[r²SCAN] LiSrAuC4 (space group C2): formation energy from the elements = 0.15 eV/atom